Simulation summary

Compound	Space group	experimental value	Functional	Result
tetragonal AlRu2Si	P4/mmm	-	r2SCAN meta-GGA	ε_2^inter(0.5 eV) 17; ε_2^inter(0.75 eV) 4.4; ε_2^inter(1 eV) 2.2; ε_2^inter(1.25 eV) 1.5; ε_2^inter(1.5 eV) 1.2; ε_2^inter(2 eV) 3.6
α-quartz BeF2	P3121	BeF2 (amorphous): Debye temperature 390 K (low-temperature limit)	r2SCAN meta-GGA	bulk modulus divided by modulus of rigidity 0.95; longitudinal sound velocity 4.92 km s⁻¹; transverse wave speed c_T 3.25 km s⁻¹; average sound velocity 3.56 km s⁻¹; Debye temp. 479 K; amorphous limit of the lattice thermal conductivity 1.3 W/m-K
Sr5P3H	P63/mcm	-	r2SCAN+rVV10	density-of-states mass of conduction electrons 2.0 m_e; conduction-band effective DOS at 300 K 7e+19 cm⁻³; spacing of the two lowest CBs 0.00 eV; hole effective mass m_p* 0.32 m_e; valence-band density-of-states effective mass 0.33 m_e; VB effective density of states at 300 K 4.8e+18 cm⁻³
trigonal Pd2SbTe3	P-3m1	-	HSE06 hybrid DFT	computed band gap 0.00 eV
rhombohedral IrBiS2	R-3m	-	r2SCAN meta-GGA	⟨ε_2^inter⟩ (800–2500 nm) 6.5
TaSb2	C2/m	-	r2SCAN meta-GGA	shortest Sb–Sb bond length 2.80 angstrom; distance between the nearest tantalum and antimony atoms 2.85 angstrom
orthorhombic RhPt2Si	Fmmm	-	r2SCAN meta-GGA	ε_2^inter(0.5 eV) 31; ε_2^inter(0.75 eV) 40; ε_2^inter(1 eV) 46; ε_2^inter(1.25 eV) 42; ε_2^inter(1.5 eV) 38; ε_2^inter(2 eV) 28
monoclinic NiHf4Ge4	C2/m	-	r2SCAN meta-GGA	density of states at the Fermi energy 0.48 per eV per atom
monoclinic CrNiTe2	P21/c	-	r2SCAN+rVV10	net magnetic moment μ 0.00 μ_B/atom
monoclinic TaCuO3	C2/m	-	r2SCAN meta-GGA	effective mass of holes at an angle of 23° to [101] 14 m_e; hole effective mass along [010] 23 m_e; effective mass of holes at an angle of 4° to [10−1] 37 m_e
Sr2RhAs	P21/m	-	r2SCAN+rVV10	ε_2^inter(0.5 eV) 11; ε_2^inter(0.75 eV) 8.5; ε_2^inter(1 eV) 5.8; ε_2^inter(1.25 eV) 9.2; ε_2^inter(1.5 eV) 18; ε_2^inter(2 eV) 12
orthorhombic Ta2S	Pbcm	-	r2SCAN meta-GGA	partial DOS of Ta 5d states at E_F per eV and Ta atom 0.41; partial DOS of S 3p states at E_F per eV and S atom 0.068
tetragonal BiLaSr	I4/mmm	-	r2SCAN+rVV10	Sr-site V_zz -1.44 ×10²¹ V/m²; quadrupole asymmetry parameter for strontium 0.00; abs(C_Q) for Sr 10.7 MHz; highest ν_NQR(Sr) 1.78 MHz; La-site V_zz -11.1 ×10²¹ V/m²; quadrupole asymmetry parameter for lanthanum 0.84
tetragonal Cu2MgCe2	P4/mbm	-	r2SCAN meta-GGA	net magnetic moment μ 0.00 μ_B/atom
orthorhombic Ni6GeSb	Pmm2	-	r2SCAN meta-GGA	distance between the nearest nickel and germanium atoms 2.49 angstrom; shortest Ni–Ni bond length 2.49 angstrom; distance between the nearest nickel and antimony atoms 2.55 angstrom
monoclinic Cr6C3N	C2/m	-	r2SCAN meta-GGA	3d orbital population per Cr atom (occupied states) 4.8; barycentre of the filled part of the Cr 3d band referenced to the Fermi energy -2.85 eV; 2p orbital population per C atom (occupied states) 3.3; barycentre of the filled part of the C 2p band referenced to the Fermi energy -4.68 eV; 2p orbital population per N atom (occupied states) 4.1; barycentre of the filled part of the N 2p band referenced to the Fermi energy -6.11 eV